DFT results

With r2SCAN meta-GGA, we obtain for cubic CuI (F4̄3m) (under [100] uniaxial tensile stress) (remark: past the first instability in r2SCAN) a σ_true at 45% tensile strain of 13.4 GPa, a σ_true at 47.5% tensile strain of 13.8 GPa, a σ_true at 50% tensile strain of 14.1 GPa, a σ_true at 52.5% tensile strain of 14.4 GPa, a σ_true at 55% tensile strain of 14.6 GPa and a σ_true at 57.5% tensile strain of 14.7 GPa.

With r2SCAN meta-GGA, we obtain for an ordered substitutional alloy with Ir occupying 1/16 of the Cu sites in Cu (Fm3̄m) (Cu₁₅Ir, no net charge, symmetry Im-3m, stretched along [110], other stresses zero) a σ_true at 1% tensile strain of 1.50 GPa, a σ_true at 2.5% tensile strain of 3.34 GPa, a σ_true at 5% tensile strain of 5.15 GPa, a σ_true at 6.2% tensile strain of 5.60 GPa, a σ_true at 7.5% tensile strain of 5.70 GPa and a σ_true at 8.1% tensile strain of 5.61 GPa.